{"compound": "Ba2 Nb1 O6 Ti1", "space_group": "Fm-3m, cubic", "system": "Cd_Ti center, substitution level 1/4", "method": "DFT (PBEsol)", "substitution energy [eV]": 5.11}
{"compound": "Fe1 Pt8", "space_group": "I4/mmm, tetragonal", "system": "(110) face, 11.7 Å thick film", "method": "DFT (r2SCAN)", "work function [eV]": 5.51}
{"compound": "Mg5 Pd4 Sn1", "space_group": "P4/mmm, tetragonal", "method": "hybrid DFT (HSE06)", "calculated band gap [eV]": 0.00}
{"compound": "Ag12 Au1 In3", "space_group": "Fmm2, orthorhombic", "method": "hybrid DFT (HSE06)", "calculated band gap [eV]": 0.00}